Simulation summary

Calculations on S substituting for Ni at the Σ5 (210)[001] symmetric tilt grain boundary in fluorite NiSi2 (X_Ni substitutional at the GB, distance to GB plane 0.7 Å, one X atom per 1.30 nm²) with r2SCAN (remark: not checked against measurements; the solute relaxes over 1 Å off that site) yield an E_seg relative to a substitutional site in bulk NiSi2 (negative if bound) of -1.73 eV.